Calculated properties

the gas-phase abstraction Rh(EtCp)(CO)2 + NH2 → Rh(cyclo[C(CH2CH2)CHCHCHCH])(CO)2 + NH3 / PW6B95-D3(BJ)//ωB97X-D3(BJ) (remark: the same calculation in ωB97M-V missed its lab check on activation energies) / enthalpy of activation at 298 K (doublet pathway, from separated reactants) 21.6 kJ mol⁻¹
(2×1)-reconstructed Si(100) surface with each dimer atom capped by a single Br, etch step (*Si)2SiBr2 + HF(g) → (*Si)SiBr2F + *SiH (HF breaking the Si-Si back bond; once the site has reacted with 1 Br2), cell area 1.18 nm² / r²SCAN+rVV10 (remark: includes the strain of a crowded layer; one ligand starts as a bridge to another atom) / out-of-plane dipole change per cell at the transition state (relative to the surface before reaction, positive outwards) -0.04 e Å / charge q on the reacting F at the TS geometry by Hirshfeld partitioning -0.10 e / charge q on the reacting H at the TS geometry by Hirshfeld partitioning 0.05 e / shift in the cell's outward dipole moment in the adsorbed-product state, referenced to the surface before the step 0.00 e Å
bare TiN (100) substrate, C atom (bonded to H, 2 C and Ru; one of 5 alike) of intact adsorbed (benzene)(1,3-cyclohexadiene)ruthenium, coverage 0.86 × 10¹⁴ cm⁻² / PBEsol ΔSCF on r²SCAN+rVV10 geometries (remark: not checked against measurements; partly dissociated, with a bond stretched by over 18%) / core-level C 1s binding-energy shift (relative to C bonded to H, 2 C and Ru in gaseous Ru(C6H6)(chd), a weighted mean over 9 such atoms, after adding the adsorbate-free surface's work function) -2.39 eV
V_Ge near the GeO2/Ge(001) interface, 3.5 Å into Ge from interface 1, 4-fold Ge-coordinated site / hybrid DFT (HSE06) (remark: one site in one model; one charge is only metastable; a nearby site is lower; a lower state of another sort isn't counted; not converged with the cell's size; this method missed its lab check) / vertical charge transition level above the Ge VBM (charge 0 → -1) 0.19 eV / Franck-Condon relaxation energy in charge state -1 after the vertical transition from 0 0.25 eV / vertical charge transition level above the Ge VBM (charge -1 → 0) -0.33 eV / Franck-Condon relaxation energy in charge state 0 after the vertical transition from -1 0.27 eV / mass-weighted displacement ΔQ between charge states 0 and -1 11.5 amu^½ Å
reaction Hf(CH3O)(MeCp)2(NH)* → Hf(MeCp)2(NH)* + CH3O* on Hf/N-terminated HfN(100) / harmonic transition-state theory on r²SCAN+rVV10//rev-vdW-DF2 (remark: the same calculation in rev-vdW-DF2 missed its lab check on barriers; the barrier may be too low, as DFT didn't follow the whole path) / log10 of the forward rate constant in s⁻¹ at 200 °C -1.2 / log10 of the forward rate constant in s⁻¹ at 300 °C 1.2 / log10 of the forward rate constant in s⁻¹ at 400 °C 3.0
amorphous Ga-Zn oxide (Ga:Zn = 1:5), Ga atom (bonded to 4 O; 3.72 Å from the defect) at an O vacancy holding one H (charge +1; as H on metal; the missing O was bonded to 4 Zn; nearest metals Zn at 1.6 Å, Zn at 2.0 Å, Zn at 2.1 Å, Zn at 2.9 Å and Zn at 3.5 Å) / DFT (r2SCAN) (remark: such values missed their lab check; a learned potential made the glass) / NQCC C_Q for Ga-71 7.8 MHz / asymmetry parameter η of the electric field gradient tensor 0.79
gaseous Ir(NH2)3, name: triamidoiridium / G0W0@ωB97X-D3(BJ)//ωB97X-D3(BJ) (remark: not checked against measurements) / BE of occupied level 1 (levels counted from the highest, degeneracies grouped) 7.4 eV / BE of occupied level 2 (levels counted from the highest, degeneracies grouped) 8.0 eV / BE of occupied level 3 (levels counted from the highest, degeneracies grouped) 9.1 eV / BE of occupied level 4 (levels counted from the highest, degeneracies grouped) 10.5 eV / BE of occupied level 5 (levels counted from the highest, degeneracies grouped) 14.4 eV / BE of occupied level 6 (levels counted from the highest, degeneracies grouped) 15.0 eV
HfO2 [Pca21], N on O's site next to N on O's site, charge -1, spin 1/2, on the O site with 3 Hf at a mean 2.10 Å and the O site with 4 Hf at a mean 2.18 Å, about C1 symmetry, nucleus: Hf with 6 O at 2.02 to 2.24 Å and 1 N at 2.17 Å, 2.17 Å from the atom with the most spin / DD-PBE0 on HSE06 geometries (remark: this charge is never the stable one; the electron may be partly the host's own) / ∫(ρ↑ − ρ↓) dV over the atom's Voronoi cell -0.002 electrons
isolated Nb adatom on Ir(111) at an A step (square microfacet) / transition-state theory on PBEsol with r²SCAN+rVV10's prefactor (remark: the same calculation in r2SCAN+rVV10 missed its lab check on barriers) / hopping rate per path along the step edge, at its foot, at 25 °C 0.00027 s⁻¹ / hopping rate per path along the step edge, at its foot, at 100 °C 0.48 s⁻¹ / hopping rate per path along the step edge, at its foot, at 250 °C 2500 s⁻¹ / hopping rate per path along the step edge, at its foot, at 400 °C 280000 s⁻¹
Si–O scission in Si(OH)F2-OH(aq) by HF + H3O⁺, associative reaction path, 1 M etchant as a preformed complex, 3 added explicit waters / ωB97M-V/C-PCM//B3LYP-D4 (remark: this method missed its lab check) / G(TS1) − G(separated reactants) for Si–F bond formation with H transfer at 25 °C 54.2 kJ mol⁻¹ / relative free energy ΔG of the adduct IM1 at 25 °C (separated reactants taken as zero) 39.1 kJ mol⁻¹ / Gibbs free energy of the second intermediate (adduct) relative to the separated reactants at 25 °C 11.6 kJ mol⁻¹
gaseous IrClBr2, name: dibromochloroiridium / binary-encounter-Bethe (BEB) theory on G0W0 levels//ωB97X-D3(BJ) (remark: not checked against measurements) / total electron impact ionisation cross-section at 10 eV 0.106 Å² / total electron impact ionisation cross-section at 12 eV 1.01 Å² / total electron impact ionisation cross-section at 15 eV 3.77 Å² / total electron impact ionisation cross-section at 20 eV 8.30 Å² / total electron impact ionisation cross-section at 30 eV 13.8 Å² / total electron impact ionisation cross-section at 50 eV 17.6 Å²
Re at the [1-210](10-11) STGB in hcp Ru (tilt axis [1-210], boundary plane (10-11)), solute on the Ru site 2.3 Å away from the interface plane, boundary area of 0.66 nm² per solute atom / DFT (r2SCAN) (remark: this method missed its lab check) / ΔE_seg (bulk Ru substitutional reference, negative = exothermic segregation) 0.00 eV
a-HfO2/a-In3GaZn2O8 stack, O vacancy with added F (charge +1; 2.8 Å into the amorphous In3GaZn2O8 from the interface; nearest its centre are F at 0.0 Å, In at 2.1 Å and Ga at 2.2 Å) in a stack / PBEsol on HSE06 geometries (remark: atoms' shifts narrowly missed their lab check; one small model of the interface) / initial-state In 3d BE with the defect minus that without it, for one atom 2.1 Å from the defect center 0.53 eV / initial-state Ga 2p BE with the defect minus that without it, for one atom 2.2 Å from the defect center 0.47 eV / initial-state In 3d BE with the defect minus that without it, for one atom 2.3 Å from the defect center 0.33 eV / initial-state Ga 2p BE with the defect minus that without it, for one atom 2.4 Å from the defect center 0.42 eV / initial-state O 1s BE with the defect minus that without it, for one atom 2.5 Å from the defect center 0.60 eV / initial-state O 1s BE with the defect minus that without it, for one atom 2.6 Å from the defect center 0.39 eV
wurtzite aluminum nitride, Sb replacing N (SbN), charge +3, spin 3/2, about C3v symmetry, nucleus: N with 4 Al at 1.83 to 1.92 Å, 3.17 Å from the atom with the most spin, mean of 6 alike / r²SCAN on HSE06 geometries (remark: the ground state is unsure) / ∫(ρ↑ − ρ↓) dV over the atom's Voronoi cell 0.088 electrons
β-gallium(III) oxide, defect pair of Li replacing Ga and Li replacing Ga (LiGa–LiGa), charge 0, on the Ga site with 4 O at 1.84 to 1.87 Å, atom: O with 1 O at 1.50 Å, 2 Ga at 1.96 to 2.14 Å and 1 Li at 2.05 Å, 2.1 Å from the defect / PBEsol ΔSCF on r²SCAN geometries (remark: such values missed their lab check; less sure, as charge may have moved towards the hole) / O 1s BE shift referenced to the same crystallographic site in the pristine host 2.05 eV / O 1s XPS chemical shift vs. the mean of all oxygen sites in the defect-free crystal 2.16 eV
[Fe(CN)2(H2O)4]⁺(aq)/[Fe(CN)2(H2O)4](aq) half-cell, ligand, in any protonation state: cyanide / LC-ωPBE-D3(BJ)/SMD//B3LYP-D4 with no outer waters and a literature proton hydration energy (remark: the same calculation in ωB97M-V/SMD missed its lab check; the method's mean absolute error on like measurements is 0.44 V) / standard reduction potential vs. SHE 1.29 V
the reaction Si2H6* → SiH3SiH2* + H* on Si-terminated C54-TiSi2(111) precovered with 5.9 I per nm², 1.36 nm² cell / harmonic transition-state theory on r²SCAN+rVV10//rev-vdW-DF2 (remark: the same calculation in rev-vdW-DF2 missed its lab check on clean surfaces' barriers; the layer has a lower arrangement that the search missed; the surface itself rearranges; the layer rearranges into a higher form than its reference, and a lower one may exist) / log10 of the forward rate constant in s⁻¹ at 200 °C 5.3 / log10 of the forward rate constant in s⁻¹ at 300 °C 6.3 / log10 of the forward rate constant in s⁻¹ at 400 °C 7.0
a-In–Ga–Zn–O with cation ratio In:Ga:Zn = 1:1:2, Zn atom (bonded to 4 O; 3.28 Å from the defect) at an O vacancy holding one H (charge +1; as H on metal; the missing O was bonded to 1 Ga and 3 Zn; nearest metals Zn at 1.8 Å, Zn at 1.8 Å, Zn at 2.2 Å, Ga at 2.7 Å and Zn at 3.3 Å) / DFT (r2SCAN) (remark: not checked against measurements; a learned potential made the glass; without the cell's charged background, about 0.2 eV higher per unit of positive charge; with the core hole its sign may differ) / ΔEB(Zn 1s, initial state) with respect to the pristine-film Zn average 0.28 eV / initial-state Zn 1s core-level binding energy shift relative to the same atom in the defect-free structure 0.14 eV
Si dangling bond (backed by three O) with Sb in place of the Si near the interface of SiO2 on Si0.75Ge0.25(110) strained to Si, in the amorphous SiO2, 4.3 Å away from interface 2 / HISS (remark: one site in one model; not checked against measurements) / passivation reaction energy (negative if exothermic) exchanging atoms with rhombohedral Sb and Si (Fermi level at mid-gap of Si0.75Ge0.25) 2.05 eV
YAl3N4 [#8], Bi replacing Y (BiY), ordered alloy / hybrid DFT (HSE06) / q_max (stable charge states) 2 e
NiSi2 [Fm-3m], randomly placed W atoms on Ni sites, 12.1 per 100 lattice sites, or 36% of the Ni sites, atoms at rest, averaged over directions / LDA + Kubo-Greenwood on PBEsol geometries (remark: many defects may have changed form on relaxing; a cell changed shape, which a film might not allow; not fully relaxed) / residual electrical resistivity 211 μΩ-cm / ratio of residual resistivity ρ0 to defect content 17 μΩ cm per % of sites
aqueous-phase Si–O bond cleavage of Si(NH2)2(OH)–OSiH3 (silicon oxynitride cluster) by OH⁻ in the presence of N(CH3)4⁺, associative reaction path, 1 M etchant as a preformed complex, 3 added explicit waters / PBE0-D3(BJ)/SMD//B3LYP-D4 (remark: this method missed its lab check) / G(reactant complex) − G(separated reactants) at 25 °C -8.4 kJ mol⁻¹ / activation free energy from the separated reactants to the first transition state (Si–O bond formation) at 25 °C 46.7 kJ mol⁻¹ / relative Gibbs energy of the intermediate adduct (25 °C, separated reactants taken as zero) 13.1 kJ mol⁻¹ / Gibbs energy at 25 °C of the second transition state, where the silicon–oxygen bond breaks, referenced to infinitely separated reactants 36.5 kJ mol⁻¹ / ΔGPC relative to isolated reactants (T = 25 °C) -12.2 kJ mol⁻¹
monoclinic zirconium dioxide [#14], defect pair of Si replacing Zr and an O self-interstitial (Si_Zr–O_i), charge +1, spin 1/2, about C1 symmetry, nucleus: O with 1 Si at 1.78 Å and 2 Zr at 2.10 to 2.22 Å, 2.3 Å from the atom with the most spin / hybrid DFT (HSE06) / ¹⁷O Fermi contact term -14.3 MHz / ¹⁷O anisotropic HFCC A_aniso (A∥ = A_iso + 2A_aniso) -13.0 MHz / ¹⁷O quadrupole coupling constant -3.14 MHz / ηQ 0.14 / ∫(ρ↑ − ρ↓) dV over the atom's Voronoi cell 0.074 electrons / l = 0 projected spin population in the atom's PAW sphere 0.002 electrons
GaF3(01-12) with one added GaF3 unit, reaction Ga* + F* + HBr(g) → GaBr* + HF(g) at the added Ga atom (originally bonded to 6 F), 2.01 nm² cell / RPBE//r²SCAN+rVV10 (remark: not checked against measurements) / ΔE of ligand uptake -0.47 eV